Computed values

| Crystal | Space group | Case | Functional | Calculated VBM–CBM gap [eV] |
|---|---|---|---|---|
| SbSe2 | P-3m1 | atomically thin sheet, 3 layers thick | HSE06+D3(BJ) | 0.0 |